First-principles data

Measurements on Sb (R-3m) find a C44 of 39.5 GPa (single crystal, 298 K), a Poisson's ratio of 0.33 (293 K), a longitudinal speed of sound of 3140 m/s (α-As type), a transverse speed of sound of 1800 m/s (α-As type) and a Debye temperature of 200 K (rhombohedral, 298 K, calorimetric). When rhombohedral Sb in R3̄m (initial symmetry R3̄m) is calculated with DFT (LDA), the elastic stiffness constant C44 is 43.99 GPa, the VRH Poisson's ratio is 0.231, the longitudinal sound velocity vl (polycrystalline) is 3.637 km/s, the isotropic aggregate VS is 2.152 km/s and the θD from the mean sound velocity is 228.9 K. We ran PET-OMat-S (machine-learned potential) on trigonal NbMoAl₁₀ in P312 and found that its elastic stiffness constant C44 is 106.9 GPa. When rhombohedral Fe₂CoNi in R3m is calculated with EAM (force field), the elastic stiffness constant C44 is 40.55 GPa. We ran PET-OMat-S (machine-learned potential) on tetragonal CoPdNi₆ in P4/mmm and found that its elastic stiffness constant C44 is 118.5 GPa, its VRH Poisson's ratio is 0.305, its longitudinal sound velocity vl (polycrystalline) is 5.741 km/s, its isotropic aggregate VS is 3.038 km/s and its θD from the mean sound velocity is 449.2 K. When tetragonal GaYN₂ in P4̄m2 is calculated with PET-OMat-S (machine-learned potential), the elastic stiffness constant C44 is 24.60 GPa. When rock salt InSe is calculated with SCAN, the elastic stiffness constant C44 is 22.07 GPa. We ran PET-OMAD-S (machine-learned potential) on Ba3GeSe4 in P4/mmm and found that its elastic stiffness constant C44 is 12.69 GPa, its VRH Poisson's ratio is 0.282, its longitudinal sound velocity vl (polycrystalline) is 3.693 km/s, its isotropic aggregate VS is 2.035 km/s and its θD from the mean sound velocity is 211.7 K. When tetragonal Ga₂AsSb in P4̄m2 is calculated with DFT (PBE) (remark: doubtful), the elastic stiffness constant C44 is 38.62 GPa, the VRH Poisson's ratio is 0.275, the Vickers hardness predicted by an empirical model is 4.132 GPa, the longitudinal sound velocity vl (polycrystalline) is 4.117 km/s, the isotropic aggregate VS is 2.294 km/s and the θD from the mean sound velocity is 254.0 K. We ran PET-MAD-S 1.6 (machine-learned potential) on HfTiN2 in P-6m2 and found that its elastic stiffness constant C44 is 154.0 GPa, its VRH Poisson's ratio is 0.183, its longitudinal sound velocity vl (polycrystalline) is 6.950 km/s, its isotropic aggregate VS is 4.331 km/s and its θD from the mean sound velocity is 648.5 K. When rhombohedral InAl₂BSb₄ in R3m is calculated with PET-MAD-S 1.6 (machine-learned potential), the elastic stiffness constant C44 is 23.71 GPa. We ran PET-MAD-S 1.6 (machine-learned potential) on tetragonal Au₂Ag₃Zn₃ in P4mm and found that its elastic stiffness constant C44 is 37.40 GPa. We ran PET-MAD-S 1.6 (machine-learned potential) on rhombohedral Ta₄V₃C₇ in R3̄m and found that its elastic stiffness constant C44 is 202.2 GPa. When trigonal Zn₂SeTe in P3m1 is calculated with PET-OMat-S (machine-learned potential), the elastic stiffness constant C44 is 18.89 GPa, the VRH Poisson's ratio is 0.291, the longitudinal sound velocity vl (polycrystalline) is 3.817 km/s, the isotropic aggregate VS is 2.072 km/s and the θD from the mean sound velocity is 230.6 K. We ran PET-OMat-S (machine-learned potential) on tetragonal Pd₁₂ZnAl₃ in P4/mmm and found that its elastic stiffness constant C44 is 72.45 GPa and its VRH Poisson's ratio is 0.389. We ran PET-OMAD-S (machine-learned potential) on trigonal CdSiN₂ in P3m1 and found that its elastic stiffness constant C44 is 49.72 GPa, its VRH Poisson's ratio is 0.311, its longitudinal sound velocity vl (polycrystalline) is 6.487 km/s, its isotropic aggregate VS is 3.395 km/s and its θD from the mean sound velocity is 493.4 K. When L12 YAl₃ is calculated with DFT (r2SCAN), the elastic stiffness constant C44 is 70.16 GPa, the VRH Poisson's ratio is 0.170, the longitudinal sound velocity vl (polycrystalline) is 6.856 km/s, the isotropic aggregate VS is 4.323 km/s and the θD from the mean sound velocity is 530.0 K.